r2SCAN+rVV10 predicts that a surface Cu atom (bonded to 9 Cu, and to Cl and Ge of the adsorbate; 0.1 Å above the adsorbate-free surface's top heavy atom; one of 2 alike) beside intact adsorbed GeCl2 on clean Cu(111) (adsorbate coverage of 1.14 per nm²) (remark: at best metastable, as a reacted form is lower) has a d_min(Cu–Cu) of 2.52 Å, a d_max(Cu–Cu) of 2.57 Å, a Cu(surface)-Cl(adsorbate) bond distance of 2.37 Å and a Cu(surface)-Ge(adsorbate) bond distance of 2.83 Å.

rev-vdW-DF2 gives the reaction Ni(CH2CHCH2)(Cp)* → Ni(Cp)* + CH2CHCH2* on Ni-terminated δ-Ni2Si(100) (axes b < a < c) precovered with 13.4 Si per nm² (surface cell area 1.05 nm²) (remark: this method missed its lab check on clean surfaces' barriers; the surface itself rearranges; it binds differently on the clean surface; the clean surface's value is doubtful) a transition-state energy relative to that on the clean surface, both referenced to the gas phase of 0.92 eV.

HSE06 on r2SCAN geometries gives an O atom (bonded to 2 Ga and 2 Zn; 2.89 Å from the defect) at interstitial H (charge -1; as H on metal; nearest metals Ga at 1.5 Å, Zn at 2.2 Å, Ga at 2.7 Å, Ga at 3.0 Å and Ga at 3.3 Å) in amorphous Ga-Zn-O with Ga:Zn = 5:1 (remark: such values missed their lab check; a learned potential made the glass; usually not the lowest form at this charge; includes a lasting rearrangement of the glass) a ¹⁷O quadrupole coupling C_Q (eQV_zz/h) of 4.93 MHz.

PBEsol ΔSCF on r2SCAN+rVV10 geometries gives a C atom (in C6H16NSi; bonded to 3 H and C; one of 4 alike) of reacted SiH3(NiPr2) (split into C6H16NSi (on Ga and O) and H (on Ga)) on adsorbate-free β-Ga₂O₃(010) (adsorbate coverage of 0.73 per nm²) (remark: its lab check passed, but had no case like this; the surface is metastable, as it has a lower form; other products may be lower) a C 1s core-level binding energy (CLBE, from the surface's pre-adsorption vacuum level, aligned to one measured peak) of 290.78 eV.

rev-vdW-DF2 predicts that the band of the Si-O stretch of O bonded to Mo and Si (one mode per cell) at the reacting site after the step MoO2Cl2 → MoO2Cl* + Cl* on bare Si(100), with buckled dimers (p(2×2)) (1.2 nm² cell) (remark: the product may have lower forms) has a harmonic frequency ω of 730 cm-1.

HSE06 ΔSCF on r2SCAN+rVV10 geometries predicts that a surface O atom (bonded to H and Al, and to Hf of the adsorbate; accepting an H bond from N, donating an H bond to O; level with the adsorbate-free surface's top heavy atom) beside reacted Hf(NMe2)4 (split into C6H18HfN3 (on O) and C2H7N (with H from the slab, with no bond to the surface)) on AlN(10-10), with one OH on each top Al and one H on each top N (coverage 1.08 per nm²) (remark: its lab check passed, but had no case like this; the surface is metastable, as it has a lower form; other products may be lower) has an O 1s core-level binding energy (CLBE, from the surface's pre-adsorption vacuum level, aligned to one measured peak) of 536.56 eV.

CCSD(T)//ωB97X-D3(BJ) predicts that the gas-phase dissociative ionization e⁻ + SiH3(NsBu2) → SiH3 + NsBu2⁺ (rearranged) + 2 e⁻ (remark: not checked against measurements) has a thermochemical threshold at 0 K of 8.30 eV.

PBE0-D3(BJ)/SMD//B3LYP-D4 gives the aqueous etch step in which H₃PO₄ breaks the Si-O bond of the Hf-silicate cluster SiF₃-OHf(OH)₃ (with 3 extra explicit water molecules and 1 M etchant, via an associative route) (remark: this method missed its lab check; includes the metal's uptake of water; the metal may hold too few waters; forms with a further bridge, which can be much lower, were left out) a G(reactant complex) − G(separated reactants) at 25 °C of -50.9 kJ mol⁻¹, a Gibbs free energy change at 25 °C from the separated reactants to transition state 1 (Si-O bond-forming step) of -18.7 kJ mol⁻¹, a G(first intermediate, adduct) − G(separated reactants) at 25 °C of -47.5 kJ mol⁻¹, a ΔG‡(TS2, H transfer) measured from the separated reactants at 25 °C of -9.6 kJ mol⁻¹, a Gibbs free energy of the second intermediate (adduct) relative to the separated reactants at 25 °C of -23.8 kJ mol⁻¹ and a TS3 free energy vs. free reactants (Si-O bond rupture, 25 °C) of 8.5 kJ mol⁻¹.